Sr2BeSb2 [Cmc21] by DFT-PBEsol => average DOS within approximately ±0.2 eV of the Fermi level 0.102 states/eV per atom, G_Hill 18.94 GPa, VRH Young's modulus 48.12 GPa, ν (Hill average) 0.271, aggregate compressional wave velocity VP 3.609 km s⁻¹, transverse sound velocity vt of the polycrystalline aggregate 2.024 km s⁻¹
orthorhombic CuYZn [Cmcm] by DFT (LDA) => average DOS within approximately ±0.2 eV of the Fermi level 0.653 states/eV per atom
ZrSi2-type Ge2Hf by r²SCAN+SOC => average DOS within approximately ±0.2 eV of the Fermi level 0.261 states/eV per atom
tetragonal GaInScZr [P4mm] by OFR2 => average DOS within approximately ±0.2 eV of the Fermi level 0.931 states/eV per atom
monoclinic GeRu5 [P2/m], under uniaxial strain of +2% in the [010] direction by hybrid DFT (HSE06) => average DOS within approximately ±0.2 eV of the Fermi level 0.710 states/eV per atom, total energy per atom referenced to zero strain 4.460 meV per atom, σ_uniaxial (tensile > 0) 5.557 GPa
TaMo [C2/m] by DFT-PBEsol => average DOS within approximately ±0.2 eV of the Fermi level 0.635 states/eV per atom, Drude plasma energy ħω_p averaged over directions 6.663 eV, direction-averaged ρλ 7.888 10⁻¹⁶ Ω m²
tetragonal OTa [P4/nmm], under uniaxial strain of +1.2% in the [001] direction by DFT (r2SCAN) => average DOS within approximately ±0.2 eV of the Fermi level 0.632 states/eV per atom, Fermi velocity averaged over the Fermi surface 3.972 10⁵ m/s
Ru2RhNiAl4 [Pmm2] by DFT (r2SCAN) => average DOS within approximately ±0.2 eV of the Fermi level 0.209 states/eV per atom
tetragonal NiPd2Ti [P4/mmm] by TM => average DOS within approximately ±0.2 eV of the Fermi level 0.498 states/eV per atom, Fermi velocity averaged over the Fermi surface 2.109 10⁵ m/s
tetragonal Ag4Al5Cu [P4/mmm], fixed Ru4CuAl5 cell by DFT-PBEsol => average DOS within approximately ±0.2 eV of the Fermi level 0.294 states/eV per atom
trigonal MoN4TiV2 [P3m1] by hybrid DFT (HSE06) => average DOS within approximately ±0.2 eV of the Fermi level 0.354 states/eV per atom
rhombohedral Ag4P2Sr [R-3m] by WC => average DOS within approximately ±0.2 eV of the Fermi level 0.113 states/eV per atom
orthorhombic NTi4 [Cmmm] by DFT (r2SCAN) => average DOS within approximately ±0.2 eV of the Fermi level 0.584 states/eV per atom, Drude plasma energy ħω_p averaged over directions 2.704 eV, direction-averaged ρλ 20.37 10⁻¹⁶ Ω m²
tetragonal AlTi2Zn [I4/mmm] by DFT (LDA) => average DOS within approximately ±0.2 eV of the Fermi level 0.896 states/eV per atom, Fermi velocity averaged over the Fermi surface 3.413 10⁵ m/s
hexagonal GeInSb [P63mc], fixed InSnSb cell by DFT (LDA) => average DOS within approximately ±0.2 eV of the Fermi level 0.415 states/eV per atom
cubic In2IrRh [Fm-3m] by DFT (r2SCAN) => average DOS within approximately ±0.2 eV of the Fermi level 0.543 states/eV per atom, Fermi velocity averaged over the Fermi surface 4.103 10⁵ m/s, Drude plasma energy ħω_p averaged over directions 4.912 eV, direction-averaged ρλ 14.21 10⁻¹⁶ Ω m²